{"formula": "fcc Cu Σ11 (113)[1-10] symmetric tilt grain boundary containing V solute", "case": "solute coverage of one atom per 0.85 nm²", "xc": "GGA-PBEsol", "remark": "the same calculation in r2SCAN missed its lab check", "segregation energy at the preferred site with respect to the substitutional position in bulk Cu (negative = exothermic) [eV]": -0.08}